SrPtAl2 (Cmcm), (010) surface; DFT (r2SCAN); surface energy 0.84 J/m²
C1 Pa1 (P4/mmm, #123); r2SCAN+rVV10; density 10.61 g/cm³; energy above competing phases 390 meV/atom; cohesive energy 7.47 eV/atom; states at Fermi level 0.76 per eV per atom
O6 Pb1 Sn1 Ti2 (P4mm, #99); r2SCAN+rVV10; volume 12.9 Å³ per atom
Ba3 Li1 N1 (101̄1) (P6₃/mmc, #194); DFT-PBE; surface energy 0.30 J/m²
B1 Cd1 F10 Ta1 (P2₁/c, #14); DFT (r2SCAN); volume 13.2 Å³ per atom
TiReCoSi (F-43m); DFT (r2SCAN); calculated least direct gap 0.45 eV
N1 O1 Ta1 (Pca2₁, #29); DFT (r2SCAN); density 11.23 g/cm³; energy above competing phases 60 meV/atom; cohesive energy 7.31 eV/atom
O4 Pr4 Se3 (010) (Amm2, #38); the study of adsorption in HSE06+D4 (starting from r2SCAN's structures); adsorption energy of H by HSE06+D4 -1.88 eV
Nb-doped MoS₂ (10^19.5 cm⁻³) grown at 700 °C with an anion share of 0.7; r2SCAN (remark: an upper limit); log10 of the compensating charge per cm³ 12
Cl4 I1 Na5 (I4/m, #87); DFT (r2SCAN); hole self-trapping energy 1.01 eV; depth of the self-trapped hole's level 2.66 eV
Lu3InSe6 (Fdd2); r2SCAN+rVV10; density 6.98 g/cm³; energy above competing phases 32 meV/atom; cohesive energy 4.97 eV/atom
Cu6 Ga1 Zn1 (111) (Fm3̄m, #225); learned potential, on a structure that it relaxed and DFT didn't; adsorption energy of H by a learned potential, which relaxed the structure -0.27 eV; adsorption energy of CH3 by a learned potential, which relaxed the structure 0.94 eV; adsorption energy of H less that of CH3 by a learned potential, which relaxed the structure -1.21 eV